Within DFT-HSE06, an O vacancy with added N near the interface of amorphous ZrO2 on amorphous SiO2 (0.3 Å into the amorphous ZrO2 from interface 1) (remark: one site in one model) is found to have a net spin moment (charge state +1) of 0.00 μB, a length of the N atom's shortest bond, to O (charge state +1) of 1.526 Å and an intrinsic atomic orbital (IAO) charge of the N atom (charge state +1) of -0.67 e.
C_Si near the 4H-SiC(1-100)/SiO2 interface (1.3 Å deep in the 4H-SiC at interface 2, bonded to 3 C atoms and 1 O atoms) was studied in DFT-HSE06 (remark: one site in one model), where its net spin moment (charge state +1) equals 1 μB, its length of the C atom's shortest bond, to O (charge state +1) equals 1.313 Å, its intrinsic atomic orbital (IAO) charge of the C atom (charge state +1) equals 0.41 e and its largest Hirshfeld spin of one atom, on C (charge state +1) equals 0.54 μB.